crystal	space group	case	theory	result	measured
Zn2Pd3Mo	No. 123	-	PBEsol	density of states within about 0.2 eV of the Fermi energy 0.505 states/eV per atom; Hill-averaged shear modulus GH 82.04 GPa; Young's modulus (Voigt–Reuss–Hill average) 215.8 GPa; single-crystal elastic constant C11 339.7 GPa; single-crystal elastic constant C12 92.48 GPa; single-crystal elastic constant C13 162.8 GPa	-
Cu3Ti3SiGe2	No. 189	in the Sc3Cu3SiGe2 lattice	optPBE-vdW	density of states within about 0.2 eV of the Fermi energy 1.000 states/eV per atom	-
karelianite (V2O3)	-	(11-20) in-plane biaxial strain of +2%	mBEEF	density of states within about 0.2 eV of the Fermi energy 0.489 states/eV per atom; spin polarization around the Fermi energy 100 %; largest single-site spin moment (m_max) 1.960 μ_B	unstrained V2O3 (R-3c): ordered moment 1.2 μB (for V)
TiTaNi2Al4	Pmm2	-	optPBE-vdW	density of states within about 0.2 eV of the Fermi energy 0.732 states/eV per atom	-
rhombohedral Ni3C	-	(10-10) in-plane biaxial strain of +2%	SG4	density of states within about 0.2 eV of the Fermi energy 0.658 states/eV per atom; strain energy per atom 6.324 meV atom⁻¹; average in-plane stress (tensile positive) 5.412 GPa	-
Pt3Pd	I4/mmm	-1.5% biaxial strain in the (001) plane	r2SCAN	density of states within about 0.2 eV of the Fermi energy 1.739 states/eV per atom; mean carrier speed at the Fermi energy 3.312 10⁵ m/s; strain energy per atom 4.524 meV atom⁻¹; average in-plane stress (tensile positive) -3.454 GPa	-
Ru2MgB2	No. 127	-	PBEsol	density of states within about 0.2 eV of the Fermi energy 0.406 states/eV per atom	-
AlPtMo3Ti3	No. 146	-	r2SCAN	density of states within about 0.2 eV of the Fermi energy 0.872 states/eV per atom	-
CuPdSrGe2	No. 119	-	WC	density of states within about 0.2 eV of the Fermi energy 0.483 states/eV per atom	-
TlIrRuHf	No. 216	in the HfRuIrAl lattice	r2SCAN	density of states within about 0.2 eV of the Fermi energy 0.119 states/eV per atom	-
GaSn2	C2/m	-	optB86b-vdW	density of states within about 0.2 eV of the Fermi energy 0.485 states/eV per atom; mean carrier speed at the Fermi energy 10.98 10⁵ m/s	-
Ni2LaAlAs2	No. 164	-	r²SCAN+rVV10	density of states within about 0.2 eV of the Fermi energy 0.108 states/eV per atom	-
InAuLaGe2	No. 119	in the LaAuAgGe2 lattice	HSE06	density of states within about 0.2 eV of the Fermi energy 0.385 states/eV per atom	-
AlGa3N3As	No. 6	in the In3AlN3As lattice	PBEsol	density of states within about 0.2 eV of the Fermi energy 0.092 states/eV per atom	-
AgCuY2C	No. 123	-	optB88-vdW	density of states within about 0.2 eV of the Fermi energy 0.730 states/eV per atom	-
La3As2Bi	No. 164	in the Y3As2Bi lattice	r2SCAN	density of states within about 0.2 eV of the Fermi energy 0.166 states/eV per atom	-